DFT results

Task: estimate the rVV10 result for TiVTe4 [P2/m].
Answer: V/N 27.2 Å3/atom

Q: What does DFT (PBEsol) give for Pd3PtGe2Si2 [Pm]?
A: The V/N is 15.3 Å3/atom.